First-principles data

| Compound | Symmetry | expt. | Method | Electron effective mass m* [mₑ] |
|---|---|---|---|---|
| MgMn(OH)2Cl2 | P3m1 | - | r2SCAN+U+rVV10 | 0.41 |
| K2SBr6 | Fm-3m, cubic | - | r2SCAN+rVV10 | 0.32 |
| Rb2(O2)(OH) | Fmmm | - | DFT (r2SCAN) | 6.30 |
| Ga2Te3 | Cc, monoclinic | Ga2Te3 (α, cubic, F-43m): electron mass 0.39 m_e | r2SCAN+rVV10 | 0.30 |
| U3RhRb2O12 | R-3m, rhombohedral | - | DFT (r2SCAN) | 24.00 |
| C14H12O5 | P-1, triclinic | - | r2SCAN+rVV10 | 9.70 |
| RbSi2O5H | Pna2_1, orthorhombic | - | DFT (r2SCAN) | 0.49 |
| C8H9NO4S | P-1, triclinic | - | r2SCAN+rVV10 | 5.60 |
| (C4H4N2)(C6H2O4Cl2) | P-1, triclinic | - | r2SCAN+rVV10 | 7.20 |
| Rb2PbGeCl6 | P1 | - | r2SCAN+rVV10 | 0.30 |
| CdCsAsCl6 | P312, trigonal | - | r2SCAN+rVV10 | 2.20 |
| YZr9O20 | P1 | - | DFT (r2SCAN) | 22.00 |